Computed values

Formula; Space group; Case; Method; Result
BN; F-43m; C on B's site, charge -1, C relaxed off the site; HSE06; "distance r(C–N) to the 4th nearest N (counting atoms neighbouring C or its site before relaxation) 2.34 Å; C–N stretching force constant for the 4th nearest N among the neighbors of C and of its initial site 1.3 eV/Å²"
2H-aluminum nitride; -; C_Al center, charge -1, C relaxed off the site; PBEsol; "d(C–N) for the nearest N atom among the neighbours of C and of its original site 1.55 Å; C–N stretching force constant for the nearest N among the neighbors of C and of its initial site 5.8 eV/Å²; length of each of the 2nd through 3rd shortest C–N contacts, counting neighbors of C and of its unrelaxed position 1.58 Å; C–N bond-stretching force constant k (2nd–3rd closest N among the neighbours of C and of its original site) 5.0 eV/Å²; C–Al distance for the 2 nearest Al atoms among the neighbors of C and of its initial site 2.24 Å; C–Al bond-stretching force constant k (2 closest Al among the neighbours of C and of its original site) 3.1 eV/Å²"